DFT results

Compound  Space group  Theory  Remark  Result  measured
monoclinic FeCrB8  P2_1/c  DFT (r2SCAN)  -  maximum magnetic moment on an individual atom 0.82 μB; net magnetization 0.00 T; unsigned degree of spin polarisation at EF 0.00 %; energy change from FM to the most stable non-FM ordering -14.3 meV per magnetic atom  -
orthorhombic W5O12F2  Cmmm  DFT (r2SCAN)  the magnetic order is undecided  maximum magnetic moment on an individual atom 0.49 μB; net magnetization 0.09 T; unsigned degree of spin polarisation at EF 20 %; energy change from FM to the most stable non-FM ordering 1.1 meV per magnetic atom  -
Ba2NbO4  I4/mmm  DFT (r2SCAN)  -  maximum magnetic moment on an individual atom 0.30 μB; net magnetization 0.00 T; unsigned degree of spin polarisation at EF 0.00 %; energy change from FM to the most stable non-FM ordering -9 meV per magnetic atom  -
LaCu2O4  C2/m  r2SCAN+U  -  maximum magnetic moment on an individual atom 0.63 μB; net magnetization 0.00 T; energy change from FM to the most stable non-FM ordering -14.1 meV per magnetic atom  -
tetragonal manganese distannide (MnSn2)  I4/mcm  DFT (r2SCAN)  -  maximum magnetic moment on an individual atom 3.58 μB; net magnetization 0.00 T; unsigned degree of spin polarisation at EF 0.00 %; energy change from FM to the most stable non-FM ordering -77.6 meV per magnetic atom  ordered moment = 2.36 μB (CuAl2 (C16) type, for Mn, 77 K, neutron diffraction)
monoclinic TiAlO3  C2  r2SCAN+U  -  maximum magnetic moment on an individual atom 0.64 μB; net magnetization 0.00 T; energy change from FM to the most stable non-FM ordering -29 meV per magnetic atom  -
TlIn2S4  I-4  DFT (r2SCAN)  the magnetic order is undecided  maximum magnetic moment on an individual atom 0.05 μB; net magnetization 0.02 T; unsigned degree of spin polarisation at EF 8 %; energy change from FM to the most stable non-FM ordering 0.0 meV per magnetic atom  -
monoclinic VNbNiO6  C2/m  DFT (r2SCAN)  -  maximum magnetic moment on an individual atom 1.61 μB; net magnetization 0.00 T; energy change from FM to the most stable non-FM ordering -9 meV per magnetic atom  -